DFT results

We ran DFT (LDA) on tetragonal Hf$_{0.5}$Zr$_{0.5}$O$_2$:Ti (P42/nmc, Ti at 6.25% of cations) (clamped to the polar phase's (001) plane at 0% biaxial strain, in its own lowest orientation, one quasi-random Hf15Zr15Ti2O64 cell) (remark: not checked against measurements) and found that its short lattice constant of the pseudocubic cell is 4.976 Å, its median of the three pseudocubic lattice parameters is 5.012 Å and its longest pseudocubic axis is 5.185 Å.
When monoclinic P21/c ZrO$_2$ with 9.38% cation-site Sr doping and 4.69% of O sites vacant for charge compensation (stress-free, one quasi-random Zr29Sr3O61 cell) is calculated with r2SCAN+rVV10 (remark: not checked against measurements), the short lattice constant of the pseudocubic cell is 5.194 Å, the median of the three pseudocubic lattice parameters is 5.224 Å and the longest pseudocubic axis is 5.357 Å.
When monoclinic Hf$_{0.5}$Zr$_{0.5}$O$_2$ of space group P21/c doped with Ta at a 3.12% cation-site fraction and N at a 1.56% anion-site fraction (stress-free, one quasi-random Zr16Hf15TaO63N cell) is calculated with DFT-PBEsol (remark: not checked against measurements), the short lattice constant of the pseudocubic cell is 5.112 Å, the median of the three pseudocubic lattice parameters is 5.183 Å and the longest pseudocubic axis is 5.290 Å.
When monoclinic Hf$_{0.5}$Zr$_{0.5}$O$_2$ of space group P21/c doped with Y at a 6.25% cation-site fraction and F at a 3.12% anion-site fraction (stress-free, one quasi-random Hf15Zr15Y2O62F2 cell) is calculated with DFT (LDA) (remark: not checked against measurements), the short lattice constant of the pseudocubic cell is 5.097 Å, the median of the three pseudocubic lattice parameters is 5.171 Å and the longest pseudocubic axis is 5.249 Å.
When Mg-doped orthorhombic Pbcn HfO$_2$ with 3.12% of cation sites doped and charge-compensating O vacancies on 1.56% of O sites (clamped to the polar phase's (111) plane at +3% biaxial strain, in its own lowest orientation, one quasi-random Hf31MgO63 cell) is calculated with r2SCAN+rVV10 (remark: not checked against measurements), the short lattice constant of the pseudocubic cell is 5.009 Å, the median of the three pseudocubic lattice parameters is 5.196 Å and the longest pseudocubic axis is 5.551 Å.
When monoclinic P21/c ZrO$_2$ with 6.25% cation-site In doping and 1.56% of O sites vacant for charge compensation (clamped to the polar phase's (001) plane at +2% biaxial strain, in its own lowest orientation, one quasi-random Zr30In2O63 cell) is calculated with DFT (LDA) (remark: not checked against measurements), the short lattice constant of the pseudocubic cell is 5.114 Å, the median of the three pseudocubic lattice parameters is 5.125 Å and the longest pseudocubic axis is 5.316 Å.
We ran DFT-HSE06 on monoclinic (P21/c) Hf0.5Zr0.5O2 with Si on 18.8% of the cation sites (stress-free, one quasi-random Hf13Zr13Si6O64 cell) (remark: not checked against measurements) and found that its short lattice constant of the pseudocubic cell is 5.048 Å, its median of the three pseudocubic lattice parameters is 5.056 Å and its longest pseudocubic axis is 5.342 Å.
When monoclinic (P21/c) ZrO2 with Ti on 6.25% of the cation sites (clamped to the polar phase's (001) plane at -2% biaxial strain, in its own lowest orientation, one quasi-random Zr30Ti2O64 cell) is calculated with DFT-r2SCAN (remark: not checked against measurements), the short lattice constant of the pseudocubic cell is 4.951 Å, the median of the three pseudocubic lattice parameters is 5.182 Å and the longest pseudocubic axis is 5.373 Å.
We ran DFT (LDA) on Sr-doped antipolar orthorhombic Pbca HfO$_2$ with 3.12% Sr on the cation sites and 1.56% charge-compensating O vacancies on the O sites (clamped to the polar phase's (111) plane at -3% biaxial strain, in its own lowest orientation, one quasi-random Hf31SrO63 cell) (remark: not checked against measurements) and found that its short lattice constant of the pseudocubic cell is 4.909 Å, its median of the three pseudocubic lattice parameters is 4.980 Å and its longest pseudocubic axis is 5.128 Å.
When antipolar orthorhombic (Pbca) ZrO2 with Ce on 12.5% of the cation sites, with the dopants filling adjacent cation planes in turn, normal to the polar phase's a axis (stress-free, Zr28Ce4O64 cell) is calculated with r2SCAN+rVV10, the short lattice constant of the pseudocubic cell is 5.085 Å, the median of the three pseudocubic lattice parameters is 5.127 Å and the longest pseudocubic axis is 5.302 Å.
We ran DFT (LDA) on tetragonal (P42/nmc) ZrO2 with Ge on 6.25% of the cation sites (clamped to the polar phase's (111) plane at +3% biaxial strain, in its own lowest orientation, one quasi-random Zr30Ge2O64 cell) (remark: not checked against measurements; the tetragonal cell is distorted, and is tetragonal only on average) and found that its short lattice constant of the pseudocubic cell is 5.058 Å, its median of the three pseudocubic lattice parameters is 5.094 Å and its longest pseudocubic axis is 5.198 Å.
We ran DFT-HSE06 on Ga-Nb co-doped m-HfO$_2$ (P21/c), 12.5 cat% Ga and 12.5 cat% Nb (stress-free, one quasi-random Hf24Ga4Nb4O64 cell) (remark: not checked against measurements) and found that its short lattice constant of the pseudocubic cell is 5.077 Å, its median of the three pseudocubic lattice parameters is 5.090 Å and its longest pseudocubic axis is 5.309 Å.
We ran DFT-r2SCAN on Fe-doped antipolar orthorhombic Pbca ZrO$_2$ with 6.25% Fe on the cation sites and 1.56% charge-compensating O vacancies on the O sites (stress-free, one quasi-random Zr30Fe2O63 cell) (remark: not checked against measurements) and found that its short lattice constant of the pseudocubic cell is 5.040 Å, its median of the three pseudocubic lattice parameters is 5.099 Å and its longest pseudocubic axis is 5.249 Å.
When tetragonal (P42/nmc) ZrO2 with Gd on 6.25% of the cation sites, Ce on 3.12% of the cation sites and compensating vacancies on 1.56% of the O sites (stress-free, one quasi-random Zr29Gd2CeO63 cell) is calculated with DFT-PBEsol (remark: not checked against measurements), the short lattice constant of the pseudocubic cell is 5.104 Å, the median of the three pseudocubic lattice parameters is 5.116 Å and the longest pseudocubic axis is 5.163 Å.
When tetragonal (P42/nmc) Hf0.5Zr0.5O2 with La on 6.25% of the cation sites and compensating vacancies on 1.56% of the O sites (clamped to the polar phase's (001) plane at -2% biaxial strain, in its own lowest orientation, one quasi-random Hf15Zr15La2O63 cell) is calculated with r2SCAN+rVV10 (remark: not checked against measurements), the short lattice constant of the pseudocubic cell is 4.965 Å, the median of the three pseudocubic lattice parameters is 5.157 Å and the longest pseudocubic axis is 5.176 Å.
We ran r2SCAN+rVV10 on monoclinic P21/c ZrO$_2$ with 6.25% cation-site Ni doping and 3.12% of O sites vacant for charge compensation (stress-free, one quasi-random Zr30Ni2O62 cell) (remark: not checked against measurements) and found that its short lattice constant of the pseudocubic cell is 5.138 Å, its median of the three pseudocubic lattice parameters is 5.200 Å and its longest pseudocubic axis is 5.302 Å.
When Hf$_{0.5}$Zr$_{0.5}$O$_2$ in the tetragonal P42/nmc structure with Be replacing 9.38% of the cations, charge-balanced by vacancies on 4.69% of the O sites (stress-free, one quasi-random Zr15Hf14Be3O61 cell) is calculated with r2SCAN+rVV10 (remark: not checked against measurements), the short lattice constant of the pseudocubic cell is 5.043 Å, the median of the three pseudocubic lattice parameters is 5.056 Å and the longest pseudocubic axis is 5.160 Å.
When polar orthorhombic (Pca21) Hf0.5Zr0.5O2 with Y on 6.25% of the cation sites and compensating vacancies on 1.56% of the O sites (clamped to the polar phase's (001) plane at +2% biaxial strain, in its own lowest orientation, one quasi-random Hf15Zr15Y2O63 cell) is calculated with DFT-r2SCAN (remark: not checked against measurements), the short lattice constant of the pseudocubic cell is 5.013 Å, the median of the three pseudocubic lattice parameters is 5.168 Å and the longest pseudocubic axis is 5.384 Å.
When HfO$_2$ in the tetragonal P42/nmc structure with Y replacing 6.25% of the cations, charge-balanced by vacancies on 1.56% of the O sites (clamped to the polar phase's (111) plane at +3% biaxial strain, in its own lowest orientation, one quasi-random Hf30Y2O63 cell) is calculated with DFT-r2SCAN (remark: not checked against measurements; the tetragonal cell is distorted, and is tetragonal only on average), the short lattice constant of the pseudocubic cell is 5.126 Å, the median of the three pseudocubic lattice parameters is 5.131 Å and the longest pseudocubic axis is 5.254 Å.
We ran DFT-r2SCAN on P21/c-Hf$_{0.5}$Zr$_{0.5}$O$_2$ (clamped to the polar phase's (011) plane at -2% biaxial strain, in its own lowest orientation, one quasi-random Hf16Zr16O64 cell) (remark: not checked against measurements) and found that its short lattice constant of the pseudocubic cell is 5.145 Å, its median of the three pseudocubic lattice parameters is 5.161 Å and its longest pseudocubic axis is 5.401 Å.
When ZrO$_2$ in the tetragonal P42/nmc structure with Sc replacing 6.25% of the cations, charge-balanced by vacancies on 1.56% of the O sites (clamped to the polar phase's (001) plane at -1% biaxial strain, in its own lowest orientation, one quasi-random Zr30Sc2O63 cell) is calculated with DFT-PBEsol (remark: not checked against measurements), the short lattice constant of the pseudocubic cell is 4.999 Å, the median of the three pseudocubic lattice parameters is 5.080 Å and the longest pseudocubic axis is 5.194 Å.
When monoclinic P21/c ZrO$_2$ with 12.5% cation-site La doping and 3.12% of O sites vacant for charge compensation (clamped to the polar phase's (111) plane at +2% biaxial strain, in its own lowest orientation, one quasi-random Zr28La4O62 cell) is calculated with DFT-PBEsol (remark: not checked against measurements), the short lattice constant of the pseudocubic cell is 5.067 Å, the median of the three pseudocubic lattice parameters is 5.185 Å and the longest pseudocubic axis is 5.374 Å.
When tetragonal HfO$_2$:Ti (P42/nmc, Ti at 6.25% of cations) (clamped to the polar phase's (001) plane at -3% biaxial strain, in its own lowest orientation, one quasi-random Hf30Ti2O64 cell) is calculated with r2SCAN+rVV10 (remark: not checked against measurements; the tetragonal cell is distorted, and is tetragonal only on average), the short lattice constant of the pseudocubic cell is 4.849 Å, the median of the three pseudocubic lattice parameters is 5.065 Å and the longest pseudocubic axis is 5.278 Å.
We ran r2SCAN+rVV10 on Gd-Nb co-doped m-HfO$_2$ (P21/c), 3.12 cat% Gd and 3.12 cat% Nb (stress-free, one quasi-random Hf30GdNbO64 cell) (remark: not checked against measurements) and found that its short lattice constant of the pseudocubic cell is 5.096 Å, its median of the three pseudocubic lattice parameters is 5.194 Å and its longest pseudocubic axis is 5.260 Å.